HSE06 predicts that TaAsO5 (P4/nmm) (-2.4% uniaxial strain along [110]) has an average volume per atom of 12.7 Å^3/atom.
r²SCAN gives Y₂LaSi₆ (No. 191) an intrinsic resistivity at 300 K of 34.2 uOhm cm.
HSE06 gives HgZn₃Se₃Te (No. 156) a formation energy from the elements of -0.64 eV atom⁻¹.
HSE06+D3(BJ) gives 1T-TaSe2 (P-3m1) (remark: without LO-TO splitting) a highest-frequency Γ mode without LO–TO splitting of 289 cm^-1.
PET-OMAD-S+D3(BJ) (machine-learned potential) predicts that BaSeS (No. 63) has an average volume per atom of 27.4 Å^3/atom.
rev-vdW-DF2 predicts that CdZn₅STe₄Se (No. 8) has an average volume per atom of 27.8 Å^3/atom.
PET-OMAD-S (machine-learned potential) predicts that Rh₅Zn (No. 65) (remark: without LO-TO splitting) has a highest-frequency Γ mode without LO–TO splitting of 229 cm^-1.
PBEsol predicts that Rb₃Cl₂Br (No. 164) has a low-frequency dielectric constant of 5.4.